DFT results

GGA-PBEsol run on Mn₂Ir₃Cu₃ (space group P4̄m2, No. 115), pressure: 15 GPa finished: lattice constant a = 3.633 Å, lattice constant c = 7.273 Å, density = 15.18 g/cm³, mean distance to the nearest neighbour = 2.537 Å
PET-OMAD-S (machine-learned potential) run on Ti5Nb2N7 (space group C2/m) finished: volume = 9.7 Å³ per atom
PBEsol+D3(BJ) run on ordered InTe₀.₅Se₀.₅, 2D sheet finished: computed band gap = 1.49 eV
rev-vdW-DF2 run on TiMo₂ReTe₈ (space group P6̄m2, No. 187) finished: density of states within about 0.4 eV of the Fermi level = 0.422 states/eV per atom
HSE06@PBE run on In₂BN₃ (space group Cmc2₁, No. 36) finished: computed smallest direct gap = 2.255 eV
r²SCAN run on TaW₂Mo₃C₆ (space group P3m1, No. 156) finished: volume = 10.6 Å³ per atom
GGA-PBE run on BaPbSn₂O₆ (space group P4/mmm, No. 123), ε_[110] = -1%, uniaxial finished: volume = 14.3 Å³ per atom
MS2 run on CrPSe₄, 2D sheet finished: largest spin moment on one atom = 2.651 μB
GFN1-xTB (tight binding) run on zinc-blende SiGe (space group F-43m) finished: energy relative to the R3m structure = 12.66 meV/atom
LDA run on GeSb₂S₄ (space group R3̄m, No. 166), +1% isotropic strain within the (0001) plane (remark: doubtful: it relaxed to a cell whose proportions differ from the given one's by over 8%) finished: density of states within about 0.2 eV of the Fermi level = 0.413 states/eV per atom, energy relative to the unstrained cell = 1.627 meV/atom, mean in-plane stress, positive in tension = 1.146 GPa
LDA run on α-GeSe (space group Pnma), -0.75% uniaxial strain along [001] finished: mean electron effective mass = 0.24 electron masses
GGA-PBEsol run on PbZnSSe (space group P3m1, No. 156) finished: mean electron effective mass = 0.75 electron masses
GGA-PBEsol run on InAlAsSb (space group Pmm2) finished: bulk modulus = 54 GPa
WC run on ordered ZnS₀.₅Se₀.₅ (space group Pmn2₁, No. 31) finished: computed smallest direct gap = 1.265 eV
WC run on BaGeF₆ (space group R3̄m, No. 166), ε_biax = +2.4% in the (0001) plane, all other strains zero finished: computed band gap = 5.26 eV
GGA-PBEsol run on CdPbAs₂ (space group P4̄m2, No. 115), pressure: 2 GPa (remark: doubtful) finished: density of states within about 0.2 eV of the Fermi level = 0.155 states/eV per atom
PET-OMat-S (machine-learned potential) run on ordered Sn₀.₇₅Ge₀.₂₅S₂, 2D sheet, uniaxial strain of +3% parallel to the shortest primitive vector finished: energy relative to the unstrained cell = 6.296 meV/atom, uniaxial stress, positive in tension = 1.697 N/m
SevenNet-0 (machine-learned potential) run on MgCu₂ZnO₄ (space group P3m1, No. 156) finished: shear modulus (Hill average) = 23.90 GPa, Young's modulus (Hill average) = 67.21 GPa, elastic constant C11 = 166.1 GPa, elastic constant C12 = 116.8 GPa, elastic constant C13 = 94.20 GPa, elastic constant C33 = 140.3 GPa
MACE-MPA-0+D3(BJ) (machine-learned potential) run on CsSnClBr₂ (space group P4/mmm, No. 123) finished: formation energy = -1.57 eV per atom
SevenNet-l3i5 (machine-learned potential) run on MgIn₃ (space group P4/mmm, No. 123), Cmmm symmetry prior to relaxation finished: volume = 25.6 Å³ per atom
SevenNet-0 (machine-learned potential) run on Li₂TaPO₆ (space group R3̄, No. 148) finished: formation energy = -2.33 eV per atom
MACE-MPA-0 (machine-learned potential) run on skutterudite LaRu₄P₁₂ finished: lowest optical phonon at the zone centre (negative if imaginary) = 82.79 cm⁻¹
PET-OMAD-S (machine-learned potential) run on Cu2GaBTe4 (space group I-4) finished: elastic constant C44 = 39.05 GPa, Poisson's ratio (Hill average) = 0.298, longitudinal speed of sound in a polycrystal = 4.084 km/s, transverse speed of sound in a polycrystal = 2.191 km/s, elastic Debye temperature = 252.3 K
GGA-PBEsol run on ordered Li₀.₂₅Na₁.₇₅O (space group C2/m, No. 12) (remark: without LO-TO splitting) finished: highest zone-center phonon frequency = 793 cm⁻¹